transition-state theory on r2SCAN+rVV10 run on Ru (0001), bare, reaction [C6H5S]* + Ru(tmm)(CO)3 → [C6H5S]Ru(tmm)(CO)2* + CO (Ru(tmm)(CO)3 = tricarbonyl(trimethylenemethane)ruthenium) at a full inhibitor layer of benzenethiol (bound by PhSH → C6H5S* + ½ H2; 1.9 per nm²), in-plane cell area 1.57 nm², pressure of the gas 10 Pa (remark: not checked against measurements; from a constrained structure, not a true saddle; with estimated vibrations) finished: base-10 logarithm of the Arrhenius A factor for reaction from the adsorbed precursor state in s⁻¹ at 250 °C = 12.5, log10 of the forward rate constant from the adsorbed state (s⁻¹) at 250 °C = 2.4
transition-state theory on r2SCAN+rVV10 run on clean (100)-oriented TiN surface, reaction [C4H9S]* + TiI4 → I* + [C4H9S]TiI3 at a full inhibitor layer of butanethiol (bound by BuSH → C4H9S* + ½ H2; 5.6 per nm²), in-plane cell area 1.78 nm², pressure of the gas 10 Pa (remark: not checked against measurements; from a constrained structure, not a true saddle; its electronic state is in doubt; the reference layer relaxed to a lower form; the top may be a constrained point on the way into the layer; with estimated vibrations) finished: base-10 logarithm of the Arrhenius A factor for reaction from the adsorbed precursor state in s⁻¹ at 400 °C = 12.3, log10 of the forward rate constant from the adsorbed state (s⁻¹) at 400 °C = -15.3
transition-state theory on r2SCAN+rVV10 run on bare Cu(110), reaction [C6H6N]* + HfCl4 → Cl* + [C6H6N]HfCl3* at a full inhibitor layer of aniline (bound by aniline → C6H6N* + ½ H2; 3.7 per nm²), 1.08 nm² cell, gas at 10 Pa (remark: not checked against measurements; the top may be a constrained point on the way into the layer; with estimated vibrations) finished: base-10 logarithm of the Arrhenius A factor for reaction from the adsorbed precursor state in s⁻¹ at 250 °C = 13.1, log10 of the forward rate constant from the adsorbed state (s⁻¹) at 250 °C = 5.0
transition-state theory on r2SCAN+rVV10 run on W (110), bare, reaction Hf(NEtMe)4 → Hf(NEtMe)3* + NEtMe* (Hf(NEtMe)4 = tetrakis(ethylmethylamido)hafnium) at a full inhibitor layer of butanethiol (bound by BuSH → C4H9S* + ½ H2; 6.1 per nm²), in-plane cell area 1.48 nm², pressure of the gas 10 Pa (remark: not checked against measurements; a surface atom is drawn up, over an unknown barrier; from a constrained structure, not a true saddle; with estimated vibrations) finished: base-10 logarithm of the Arrhenius A factor for reaction from the adsorbed precursor state in s⁻¹ at 250 °C = 9.6, log10 of the forward rate constant from the adsorbed state (s⁻¹) at 250 °C = -88.7
transition-state theory on r2SCAN+rVV10 run on amorphous HfO2 with 6.7 OH per nm², reaction O-[C3H9Si]* + LaCp3 → O-La(C5H5)2* + [C3H9Si]C5H5 (LaCp3 = tris(cyclopentadienyl)lanthanum) at a full inhibitor layer of (dimethylamino)trimethylsilane (bound by SiMe3(NMe2) + H* → SiC3H9* + C2H7N; 2.5 per nm²), 1.19 nm² cell, gas at 10 Pa (remark: not checked against measurements; one patch of a glass that a learned potential made; with estimated vibrations) finished: base-10 logarithm of the Arrhenius A factor for reaction from the adsorbed precursor state in s⁻¹ at 250 °C = 11.5, log10 of the forward rate constant from the adsorbed state (s⁻¹) at 250 °C = -18.9